Task: estimate the DFT-r2SCAN result for a (11-20) slab of Al1 Ga1 N2 Ti4 in #187 (film thickness 4.5 Å).
Answer: specific surface energy 2.28 J/m^2